DFT results

Crystal, Case, Method, Remark, Result
amorphous In-Ga-Zn oxide (In:Ga:Zn = 10:1:1), "In atom (bonded to 6 O; 3.99 Å from the defect) at an O vacancy holding one H (charge +1; as H on metal; the missing O was bonded to 3 In; nearest metals In at 2.0 Å, In at 2.3 Å, In at 2.4 Å, In at 3.1 Å and In at 3.6 Å)", r2SCAN, "not checked against measurements; a learned potential made the glass; without the cell's charged background, about 0.2 eV higher per unit of positive charge; with the core hole its sign may differ", initial-state In 1s binding-energy shift (relative to its element's mean in the defect-free film) -0.12 eV; initial-state In 1s binding-energy shift (relative to the same atom without the defect) -0.10 eV
amorphous InGaZnO4 (cooled at 3 K/ps), "In atom (bonded to 6 O; 2.74 Å from the defect) at interstitial H (charge +1; as a hydroxyl; nearest metals Zn at 2.3 Å, In at 2.7 Å, In at 2.7 Å, In at 2.8 Å and Zn at 3.0 Å)", r2SCAN, "not checked against measurements; a learned potential made the glass; without the cell's charged background, about 0.2 eV higher per unit of positive charge; with the core hole its sign may differ", initial-state In 1s binding-energy shift (relative to its element's mean in the defect-free film) -0.02 eV; initial-state In 1s binding-energy shift (relative to the same atom without the defect) 0.19 eV
amorphous form of In₂O₃, "In atom (with a share of the trapped electrons; neighbours O at 2.14, 2.22, 2.23, 2.25 and 2.32 Å; nearest metal In at 2.94 Å; 2.48 Å from the defect) at interstitial H (charge -1; as a hydroxyl; nearest metals In at 2.5 Å, In at 2.5 Å, In at 2.6 Å, In at 2.8 Å and In at 2.8 Å)", r2SCAN, "not checked against measurements; a learned potential made the glass; it may ionize in a larger cell; metals trap two of the electrons, and in HSE06 such forms are almost never as stable as charge +1; includes a lasting rearrangement of the glass; without the cell's charged background, about 0.2 eV higher per unit of positive charge; with the core hole its sign may differ", initial-state In 1s binding-energy shift (relative to its element's mean in the defect-free film) 0.21 eV; initial-state In 1s binding-energy shift (relative to the same atom without the defect) 0.16 eV
amorphous InZnO_x (In/Zn = 1/2), "In atom (bonded to 5 O; 3.56 Å from the defect) at interstitial H (charge -1; as a hydroxyl; nearest metals Zn at 2.3 Å, Zn at 2.6 Å, Zn at 2.6 Å, Zn at 2.6 Å and Zn at 2.7 Å)", r2SCAN, "not checked against measurements; a learned potential made the glass; it may ionize in a larger cell; metals trap two of the electrons, and in HSE06 such forms are almost never as stable as charge +1; without the cell's charged background, about 0.2 eV higher per unit of positive charge; with the core hole its sign may differ", initial-state In 1s binding-energy shift (relative to its element's mean in the defect-free film) -0.29 eV; initial-state In 1s binding-energy shift (relative to the same atom without the defect) 0.01 eV
amorphous InZnO_x (In/Zn = 2/1), "In atom (bonded to 4 O and 1 H; to 5 O without the defect; 1.87 Å from the defect) at an O vacancy holding two H (charge 0; as two H on metals; the missing O was bonded to 2 In and 2 Zn; nearest metals In at 2.1 Å, Zn at 2.2 Å, Zn at 2.3 Å, In at 2.3 Å and Zn at 3.3 Å)", r2SCAN, not checked against measurements; a learned potential made the glass; with the core hole its sign may differ, initial-state In 1s binding-energy shift (relative to its element's mean in the defect-free film) 0.37 eV; initial-state In 1s binding-energy shift (relative to the same atom without the defect) 0.19 eV
amorphous phase of In-Ga-Zn-O with 4:2:3 cation stoichiometry, "In atom (bonded to 5 O; 3.87 Å from the defect) at an O vacancy (charge 0; the missing O was bonded to 2 In, 1 Ga and 1 Zn; nearest metals In at 1.7 Å, Zn at 1.9 Å, In at 2.5 Å, Ga at 2.6 Å and Zn at 3.5 Å)", r2SCAN, not checked against measurements; a learned potential made the glass; it may ionize in a larger cell; with the core hole its sign may differ, initial-state In 1s binding-energy shift (relative to its element's mean in the defect-free film) -0.07 eV; initial-state In 1s binding-energy shift (relative to the same atom without the defect) 0.03 eV
amorphous phase of In-Ga-Zn-O with 5:1:3 cation stoichiometry, "In atom (bonded to 6 O; 3.41 Å from the defect) at an O vacancy holding one H (charge -1; as H on metal; the missing O was bonded to 3 In and 1 Zn; nearest metals In at 1.7 Å, Zn at 2.1 Å, In at 2.5 Å, In at 2.6 Å and In at 3.4 Å)", r2SCAN, "not checked against measurements; a learned potential made the glass; it may ionize in a larger cell; metals trap two of the electrons, and in HSE06 such forms are almost never as stable as charge +1; without the cell's charged background, about 0.2 eV higher per unit of positive charge; with the core hole its sign may differ", initial-state In 1s binding-energy shift (relative to its element's mean in the defect-free film) 0.03 eV; initial-state In 1s binding-energy shift (relative to the same atom without the defect) 0.06 eV
amorphous phase of In-Ga-Zn-O with 2:3:1 cation stoichiometry, "In atom (bonded to 6 O; 2.42 Å from the defect) at an O vacancy holding two H (charge 0; as two H on metals; the missing O was bonded to 2 In, 1 Ga and 1 Zn; nearest metals In at 1.8 Å, Ga at 2.1 Å, Zn at 2.4 Å, In at 2.4 Å and In at 3.4 Å)", r2SCAN, not checked against measurements; a learned potential made the glass; with the core hole its sign may differ, initial-state In 1s binding-energy shift (relative to its element's mean in the defect-free film) -0.14 eV; initial-state In 1s binding-energy shift (relative to the same atom without the defect) -0.03 eV
amorphous InZnO_x (In/Zn = 5/1), "In atom (bonded to 6 O; 2.54 Å from the defect) (the lower in shift of 2 such) at interstitial H (charge +1; as a hydroxyl; nearest metals Zn at 2.2 Å, In at 2.5 Å, In at 2.5 Å, Zn at 2.7 Å and In at 2.8 Å)", r2SCAN, "not checked against measurements; a learned potential made the glass; without the cell's charged background, about 0.2 eV higher per unit of positive charge; with the core hole its sign may differ", initial-state In 1s binding-energy shift (relative to its element's mean in the defect-free film) -0.48 eV; initial-state In 1s binding-energy shift (relative to the same atom without the defect) 0.13 eV
amorphous InZnO_x (In/Zn = 1/1), "In atom (with a share of the trapped electrons; neighbours O at 2.07, 2.22, 2.23 and 2.27 Å; nearest metal Zn at 2.80 Å; 3.29 Å from the defect) at interstitial H (charge -1; as a hydroxyl; nearest metals In at 2.6 Å, In at 2.7 Å, In at 2.7 Å, Zn at 2.9 Å and Zn at 3.1 Å)", r2SCAN, "not checked against measurements; a learned potential made the glass; metals trap two of the electrons, and in HSE06 such forms are almost never as stable as charge +1; includes a lasting rearrangement of the glass; without the cell's charged background, about 0.2 eV higher per unit of positive charge; with the core hole its sign may differ", initial-state In 1s binding-energy shift (relative to its element's mean in the defect-free film) 0.40 eV; initial-state In 1s binding-energy shift (relative to the same atom without the defect) 0.54 eV
amorphous phase of In-Ga-Zn-O with 4:1:1 cation stoichiometry, "In atom (neighbours O at 2.13, 2.14, 2.16 and 2.17 Å; H at 1.84 Å; nearest metal In at 3.17 Å; 1.84 Å from the defect) at an O vacancy holding two H (charge 0; as two H on metals; the missing O was bonded to 4 In; nearest metals In at 2.2 Å, In at 2.2 Å, In at 2.2 Å, In at 2.3 Å and In at 3.7 Å)", r2SCAN, not checked against measurements; a learned potential made the glass; includes a lasting rearrangement of the glass; with the core hole its sign may differ, initial-state In 1s binding-energy shift (relative to its element's mean in the defect-free film) 0.57 eV; initial-state In 1s binding-energy shift (relative to the same atom without the defect) 0.27 eV
amorphous InGaO_x (In/Ga = 2/1), "In atom (neighbours O at 2.10, 2.10, 2.12, 2.15, 2.27 and 2.56 Å; nearest metal Ga at 3.29 Å), melt-quench model no. 2, without defects", r2SCAN, not checked against measurements; a learned potential made the glass, initial-state In 1s binding-energy shift (relative to its element's mean in the defect-free film) -0.10 eV